Simulation summary

Formula  Symmetry  System  Method  Remark  Result
Al_In near the a-HfO2/a-In2O3 interface  -  3.0 Å from interface 1 on the amorphous In2O3 side  HSE06  one site in one model; a metastable level; the glass itself may hold the carrier; this method missed its lab check  (+1/0) charge transition level above the VBM of amorphous In2O3 0.96 eV
clean (0001)-oriented α-Al2O3 surface  -  surface Al atom (bonded to 5 O; 0.7 Å below the adsorbate-free surface's top heavy atom) beside reacted InMe3 (split into CH3In (on O) and 2 × CH3 (on Al)), surface concentration Γ = 0.73 nm⁻²  PBEsol ΔSCF on r2SCAN+rVV10 geometries  its lab check passed, but had no case like this; other products may be lower  ΔBE(Al 2p3/2) vs. the substrate peak -0.13 eV
Heusler LuPd2Sn  -  -  RPBE + Boltzmann transport with electron-phonon scattering  the same calculation in r2SCAN missed its lab check  resistivity due to electron-phonon scattering at 295 K 39.7 micro-ohm cm; electron mean free path λ at 295 K, from the ρλ product and the phonon-limited resistivity 3.48 nm
amorphous Si3N4 surface with 4.3 NH2 and 4.3 NH groups per nm² after WF6 reacts with N-H* to form N-WF5* and release HF  -  H2 adsorbed, 1.16 nm² surface unit cell, gas-phase pressure of 10 Pa  transition-state theory on HSE06-D3(BJ)//r2SCAN+rVV10  not checked against measurements; one patch of a glass that a learned potential made; the precursor's own reaction is doubtful; the slab has a lower form  log₁₀ of the equilibrium fractional surface coverage of the undissociated molecule at 250 °C, reactions excluded -7.6
reaction Mo(N(CH3)2)2* → Mo(N(CH3)2)* + N(CH3)2* on Si-terminated Mo3Si(110)  -  -  rev-vdW-DF2  -  length of the breaking Mo-N bond in the transition state 3.13 angstrom; ν‡ (magnitude of the imaginary frequency, fixed slab) 120 cm^-1; q_Bader(ads) at the TS -0.39 e; zero-point energy correction to the forward activation energy -0.05 eV
diamond cubic Si  Fd-3m  substitutional C atom adjacent to interstitial Ni (C_{Si}–Ni_{i}), charge 0, Cs symmetry, local vibrational mode: the 3rd highest of 3 found about its light atoms  PBEsol at r2SCAN's lattice  further local modes may be missing  harmonic vibrational frequency (64-site supercell, single k-point) 601 cm^-1
hydrogen-covered silicon (001) 2×1 surface  -  reaction SiHCl3(g) + H* → SiHCl2* + HCl(g) (exchange with a surface group; the two bonds swap partners) at a surface Ge atom next to Ge, cell cross-section 2.36 nm² parallel to the surface  r2SCAN+rVV10  not checked against measurements  Ea from the adsorbed state 1.80 eV; saddle-point energy relative to the separated reactants 1.51 eV; reverse barrier height with respect to the products in their adsorbed state 1.19 eV; energetic span δE, max(Ej − Ei) with state j after state i, desorption included 1.80 eV
aqueous cleavage of the Sn-O bond of Sn(OH)3-OIn(OH)2(H2O) (a cluster model of an oxide of In, Ga, Zn or Sn, such as IGZO or ITO) by HF with H3O⁺  -  explicit solvation by 3 further H2O, 1 mol/L etchant with its constituents already together, a pathway other than the lowest identified, initiated by coordination of the new group to the metal  PBE0-D3(BJ)/SMD//B3LYP-D4  this method missed its lab check; the metal has fewer neighbors than in many solids, so may react far more easily than its film; the metal may hold too few waters; ωB97M-V's barriers on metals are below measured ones; forms with a further bridge, which can be much lower, were left out  activation free energy at 25 °C (largest rise from the reactants or any earlier minimum) 53.6 kJ/mol
clean m-HfO2(001)  -  surface Hf atom (bonded to 5 O; 0.9 Å below the surface's top heavy atom; one of 4 alike)  r2SCAN on r2SCAN+rVV10 geometries  the surface is metastable, as it has a lower form  Bader charge on Hf in the ground state 2.57 e; Bader charge of Hf with the core hole (hole charge included) 2.70 e
N2H4 adsorbed on Ru(0001), with a full layer of H in fcc hollows  -  coverage 0.99 per nm², intact  RPBE  not checked against measurements  adsorbate binding energy Eb (more negative = stronger binding) 0.02 eV
bare Mo(110)  -  surface Mo atom (bonded to H and 10 Mo, and to Si of the adsorbate; level with the adsorbate-free surface's top heavy atom; one of 2 alike) beside reacted SiH2 (split into SiH (on Mo) and H (on Mo)), coverage 0.89 per nm²  PBEsol ΔSCF on r2SCAN+rVV10 geometries  its lab check passed, but had no case like this; other products may be lower  BE(Mo 3d5/2) relative to the Fermi edge with single-line experimental calibration 227.70 eV; ΔBE(Mo 3d5/2) vs. the substrate peak -0.20 eV
Hf2=O• dangling bond near the a-HfO2/1L MoS2 interface  -  1.2 Å from interface 1 on the amorphous HfO2 side  TASK  one site in one model; the same calculation in HSE06 missed its lab check  disproportionation energy U_eff for 2 D^q → D^(q+1) + D^(q−1), q = 0 -0.19 eV
the aqueous equilibrium [Fe(H2O)6]³⁺ + C6H5O7³⁻ ⇌ [Fe(C6H5O7)(H2O)3] + 3 H2O  -  ligand, in any protonation state: citrate  r2SCAN-D4/SMD//B3LYP-D4 with 12 explicit outer waters  the same calculation in ωB97M-V/SMD missed its lab check; the method's mean absolute error on like measurements is 1.9 log units  decadic logarithm of the complexation constant at 25 °C 19.4
SiO2 (amorphous, 4.1 surface F per nm²)  -  C atom (in C2H4O; bonded to 3 H and C) of reacted MeCHO (inserted into a surface Si-O bond), surface concentration Γ = 0.69 nm⁻²  PBEsol ΔSCF on r2SCAN+rVV10 geometries  its lab check passed, but had no case like this; one small patch, and a learned potential made the glass; the surface is metastable, as it has a lower form; other products may be lower  C 1s binding energy (referenced to the vacuum level of the adsorbate-free surface, calibrated to one measured line) 290.59 eV
zinc blende GaN with Y on 25% of the cation sites  -  stress-free, one quasi-random Ga36Y12N48 cell  PBEsol  not checked against measurements  unit-cell dimension a 4.677 angstrom
low-density amorphous InGaZnO4 (5.53 g/cm³)  -  Ga atom (bonded to 4 O; 3.05 Å from the defect) at an O vacancy holding one H (charge +1; as H on metal; the missing O was bonded to 3 Ga and 1 Zn; nearest metals Ga at 2.1 Å, Zn at 2.2 Å, Ga at 2.4 Å, Ga at 2.5 Å and Ga at 3.1 Å)  r2SCAN  not checked against measurements; a learned potential made the glass; the structure isn't a minimum in HSE06; without the cell's charged background, about 0.2 eV higher per unit of positive charge; with the core hole its sign may differ  initial-state Ga 1s core-level binding energy shift relative to the Ga average in the defect-free film 0.28 eV; defect-induced initial-state shift in the Ga 1s binding energy of the same atom 0.15 eV